Formula & Case & Method & Remark & Molecular adsorption energy (negative if bound) [eV] \\
\hline
methylated amorphous SiO2 (a model of SiOCH), with 2.8 Si-CH3 and 1.4 OH per nm² & (tert-butyl)(dimethylamino)dimethylsilane adsorbed, 1.45 nm² cell & ωB97M-V//r2SCAN+rVV10 & not checked against measurements; one patch of a glass that a learned potential made; the slab may have a lower form & -0.85 \\